| Crystal | Symmetry | Theory | Result |
|---|---|---|---|
| Ba2GeAsN | P21/m | r²SCAN+rVV10 | K$_{0}$ 46 GPa |
| Ti3Pd12Ag | P4/mmm | r2SCAN meta-GGA | σ$_{abs}$/V for a small spherical nanoparticle in water at λ = 400–700 nm 8.9 μm²/μm³; σ$_{abs}$/V for a small spherical nanoparticle in water at λ = 700–1350 nm 2.3 μm²/μm³ |
| palladium germanide Pd$_{3}$Ge$_{4}$ | R-3m, No. 166 | r2SCAN meta-GGA | shear modulus G 30.3 GPa; E 83.8 GPa; Poisson coefficient 0.38; mass density 8.31 g/cm³; bulk modulus 121 GPa; A$_{U}$ 1.2 |
| Sc3RuIr2 | P-3m1 | r2SCAN meta-GGA | reflectance dip wavelength 420 nm; reflectivity at the dip wavelength 35 % |
| Sr2AuGe2 | C2/m | r2SCAN meta-GGA | plasma frequency ω$_{p}$ 2.53 eV; v$_{F}$,rms 3.76 ×10⁵ m/s; λ × ρ$_{0}$ 31.9 ×10⁻¹⁶ Ω m²; ω$_{p}$,min 1.49 eV; highest plasma frequency ω$_{p}$ in any direction 3.43 eV; ρ × λ (best axis) 20.0 ×10⁻¹⁶ Ω m² |
| bismuth scandium aluminum oxide Bi$_{2}$ScAlO$_{6}$ | P2$_{1}$/c, No. 14 | r2SCAN meta-GGA | average net Bader charge per Bi atom 1.94 e; average net Bader charge per Sc atom 2.08 e; average net Bader charge per Al atom 2.59 e; average net Bader charge per O atom -1.42 e |
| barium copper silver antimonide BaCuAgSb$_{2}$ | I-4m2, No. 119 | r²SCAN+rVV10 | plasma frequency ω$_{p}$ 2.58 eV; v$_{F}$,rms 4.70 ×10⁵ m/s; λ × ρ$_{0}$ 38.7 ×10⁻¹⁶ Ω m²; ω$_{p}$,min 2.57 eV; highest plasma frequency ω$_{p}$ in any direction 2.59 eV; ρ × λ (best axis) 35.4 ×10⁻¹⁶ Ω m² |
| Zr-Ti-Mo compound ZrTiMo | Imma, No. 74 | r2SCAN meta-GGA | elastic tensor component C$_{44}$ 44.9 GPa; elastic tensor component C$_{55}$ 16.8 GPa; elastic tensor component C$_{66}$ 34.9 GPa |